DFT results

| formula | space group | method | result |
|---|---|---|---|
| La3N2 | Immm | r2SCAN | density 6.51 g/cm³; energy above competing phases 48 meV/atom; states at Fermi level 0.61 per eV per atom |
| TaOCl2 | C2/m, #12 | r2SCAN+rVV10 | density 5.59 g/cm³; energy above competing phases -4 meV/atom; cohesive energy 5.61 eV/atom |